Compound	Symmetry	System	Theory	Remark	Mean electron effective mass [electron masses]
LaNa₂SbTe₂S₂	No. 10	-	TASK	doubtful	0.30
BeSr₃N₂O	No. 123	-	r2SCAN	-	0.32
GaBiTeO₆	No. 149	-	r2SCAN	-	0.50
ZrGeSeTe₃	No. 36	atomically thin sheet, 2 ML	r²SCAN+D3(BJ)	-	0.49
Al4Se3SCl4	P3m1	-	rev-vdW-DF2	-	0.27
huanzalaite (WMgO₄)	-	-	r2SCAN	-	2.33
Mo₂Nb₂O₁₁	No. 166	-	HSE06+D3	-	0.67
Mo₃S₂Se₄	No. 8	-	HSE06+D3(BJ)	doubtful	0.59